Simulation summary

S substituting for Al at the Σ9 (221)[1-10] symmetric tilt grain boundary in CsCl-type NiAl, substituting for Al 2.3 Å from the boundary plane, one solute atom per 0.74 nm² by r²SCAN (remark: not checked against measurements) => bulk-to-segregation-site energy difference for the solute, substitutional in bulk NiAl as reference (negative = exothermic segregation) -1.33 eV